DFT results

| formula | symmetry | theory | result |
|---|---|---|---|
| Mn1 Rh1 Sn1 | P63/mmc, #194 | DFT-r2SCAN | bare intraband plasma frequency ħω_p 5.87 eV; lowest of the three principal unscreened plasma energies 5.75 eV; lowest plasmon energy 17.44 eV; LSPR quality factor −ε′/ε″ (λ = 633 nm) 0.15; fraction of incident sunlight absorbed by an opaque specimen 44 %; light transmittance τv of a 10 nm layer 33 % |
| Cr3Se4 | P-3m1 | r²SCAN+rVV10 | bare intraband plasma frequency ħω_p 1.50 eV; lowest of the three principal unscreened plasma energies 1.04 eV; lowest plasmon energy 19.74 eV; fraction of incident sunlight absorbed by an opaque specimen 62 %; light transmittance τv of a 10 nm layer 51 %; hyperbolic window width 0.00 eV |
| Ag1 In3 La1 | I4mm, #107 | DFT-r2SCAN | bare intraband plasma frequency ħω_p 3.63 eV; lowest of the three principal unscreened plasma energies 2.14 eV; lowest plasmon energy 11.46 eV; LSPR quality factor −ε′/ε″ (λ = 633 nm) 0.13; fraction of incident sunlight absorbed by an opaque specimen 39 %; light transmittance τv of a 10 nm layer 19 % |
| Sc2ZrNbN4 | P2/m | DFT-r2SCAN | bare intraband plasma frequency ħω_p 5.81 eV; lowest of the three principal unscreened plasma energies 4.90 eV; lowest plasmon energy 2.58 eV; transparency bandwidth above the plasmon resonance 0.00 eV; LSPR quality factor −ε′/ε″ (λ = 633 nm) 1.6; fraction of incident sunlight absorbed by an opaque specimen 35 % |
| Ni3 Te4 | C2/m, #12 | DFT-r2SCAN | bare intraband plasma frequency ħω_p 4.23 eV; lowest of the three principal unscreened plasma energies 3.81 eV; lowest plasmon energy 18.60 eV; LSPR quality factor −ε′/ε″ (λ = 633 nm) 0.74; fraction of incident sunlight absorbed by an opaque specimen 33 %; light transmittance τv of a 10 nm layer 33 % |
| N1 Ni2 Ta4 | Fd-3m, #227 | DFT-r2SCAN | bare intraband plasma frequency ħω_p 2.24 eV; lowest plasmon energy 21.32 eV; fraction of incident sunlight absorbed by an opaque specimen 45 %; light transmittance τv of a 10 nm layer 21 %; interband ε2 averaged over 800–2500 nm 38 |
| Bi1 Ti1 | P4/nmm, #129 | r²SCAN+rVV10 | bare intraband plasma frequency ħω_p 4.30 eV; lowest of the three principal unscreened plasma energies 1.86 eV; lowest plasmon energy 16.39 eV; fraction of incident sunlight absorbed by an opaque specimen 49 %; light transmittance τv of a 10 nm layer 32 %; hyperbolic window width 0.16 eV |
| Ag3 Au2 Sr8 | Cmmm, #65 | DFT-r2SCAN | bare intraband plasma frequency ħω_p 2.64 eV; lowest of the three principal unscreened plasma energies 2.18 eV; lowest plasmon energy 6.93 eV; LSPR quality factor −ε′/ε″ (λ = 633 nm) 1.4; fraction of incident sunlight absorbed by an opaque specimen 37 %; light transmittance τv of a 10 nm layer 57 % |
| Ag2 La1 Mg3 | P6/mmm, #191 | DFT-r2SCAN | bare intraband plasma frequency ħω_p 3.53 eV; lowest of the three principal unscreened plasma energies 2.58 eV; lowest plasmon energy 9.74 eV; LSPR quality factor −ε′/ε″ (λ = 633 nm) 1.1; fraction of incident sunlight absorbed by an opaque specimen 28 %; light transmittance τv of a 10 nm layer 35 % |
| Ga1 Pd1 Ru2 Sc4 | R-3m, #166 | DFT-r2SCAN | bare intraband plasma frequency ħω_p 3.89 eV; lowest of the three principal unscreened plasma energies 3.75 eV; lowest plasmon energy 13.19 eV; fraction of incident sunlight absorbed by an opaque specimen 42 %; light transmittance τv of a 10 nm layer 33 %; hyperbolic window width 0.00 eV |
| Ni1 Ru1 Sc6 | I4/mmm, #139 | DFT-r2SCAN | bare intraband plasma frequency ħω_p 2.41 eV; lowest of the three principal unscreened plasma energies 2.09 eV; lowest plasmon energy 13.22 eV; fraction of incident sunlight absorbed by an opaque specimen 48 %; light transmittance τv of a 10 nm layer 35 %; hyperbolic window width 0.00 eV |
| Al1 Fe4 Y1 | F-43m, #216 | DFT-r2SCAN | bare intraband plasma frequency ħω_p 3.39 eV; lowest plasmon energy 15.30 eV; LSPR quality factor −ε′/ε″ (λ = 633 nm) 0.04; fraction of incident sunlight absorbed by an opaque specimen 39 %; light transmittance τv of a 10 nm layer 25 %; interband ε2 averaged over 800–2500 nm 53 |